DFT results

Within GGA-PBEsol, Ti2VCN2 (C2/m) (under biaxial strain of -1.5% in the (100) plane, other dimensions fixed) is found to have a mean NN distance of 2.044 Å, a d_min(Ti–first shell) of 2.063 Å and a maximum first-shell Ti–neighbour separation r_max of 2.096 Å.

Within LDA, Hf3VCN3 (Amm2) (remark: doubtful) is found to have a mean atomic volume of 10.7 Å3/atom.